| crystal | space group | method | volume [Å³ per atom] |
|---|---|---|---|
| Ba4Bi4Te4S7 | C2/m | r2SCAN+rVV10 | 31.6 |